Y3Pd2 [R-3, rhombohedral] was studied in r2SCAN, where its real part of the relative permittivity at 633 nm equals -5.1 and its imaginary part of the relative permittivity at 633 nm equals 15.
YMgAu2 [Fm-3m, cubic] was studied in r2SCAN, where its real part of the relative permittivity at 633 nm equals -9.6 and its imaginary part of the relative permittivity at 633 nm equals 5.4.
Within r2SCAN, Sc3AsS2 [P-3m1, trigonal] is found to have a real part of the relative permittivity at 633 nm of 2.2 and an imaginary part of the relative permittivity at 633 nm of 3.7.
Within r2SCAN, HfNi5As [P4/mmm, tetragonal] is found to have a real part of the relative permittivity at 633 nm of 6.1 and an imaginary part of the relative permittivity at 633 nm of 31.
Within r2SCAN, Y2SnN [P63/mmc] is found to have a real part of the relative permittivity at 633 nm of -1.4 and an imaginary part of the relative permittivity at 633 nm of 12.
CaY2Sb2 [P4/mbm, tetragonal] was studied in r²SCAN+rVV10, where its real part of the relative permittivity at 633 nm equals 5.7 and its imaginary part of the relative permittivity at 633 nm equals 12.
Within r2SCAN, Sc5O5N [C2/m, monoclinic] is found to have a real part of the relative permittivity at 633 nm of -2.2 and an imaginary part of the relative permittivity at 633 nm of 2.2.
Within r2SCAN, Ti [Ibam, orthorhombic] is found to have a real part of the relative permittivity at 633 nm of 0.39 and an imaginary part of the relative permittivity at 633 nm of 32.
Within r2SCAN, Zr2RhSi [Amm2, orthorhombic] is found to have a real part of the relative permittivity at 633 nm of -2.5 and an imaginary part of the relative permittivity at 633 nm of 25.
Within r2SCAN, AgIn2 [I41/amd, tetragonal] is found to have a real part of the relative permittivity at 633 nm of -30 and an imaginary part of the relative permittivity at 633 nm of 19.
Within r2SCAN, L12 Pt3Al is found to have a real part of the relative permittivity at 633 nm of 14 and an imaginary part of the relative permittivity at 633 nm of 39.
LiYCu2As2 [P-3m1] was studied in r2SCAN, where its real part of the relative permittivity at 633 nm equals 8.6 and its imaginary part of the relative permittivity at 633 nm equals 16.